Calculated properties

Formula; System; Method; Remark; log₁₀ of the net reaction rate per surface site (s⁻¹) at 150 °C, side reactions ignored; log₁₀ of the net reaction rate per surface site (s⁻¹) at 250 °C, side reactions ignored; log₁₀ of the net reaction rate per surface site (s⁻¹) at 350 °C, side reactions ignored; log₁₀ of the net reaction rate per surface site (s⁻¹) at 450 °C, side reactions ignored
α-cristobalite SiO2(101) with 4.9 Si-H per nm²; "reaction SiMe3(NMe2) → SiMe3* + NMe2* (opening one of the surface's Si-O bonds; SiMe3(NMe2) = (dimethylamino)trimethylsilane), 1.63 nm² cell, gas at 10 Pa"; transition-state theory on r2SCAN+rVV10; "this method missed its lab check on sticking probabilities; the product can fall back, so it assumes a further step that takes 1 s; with estimated vibrations"; -26.8; -24.7; -23.3; -22.3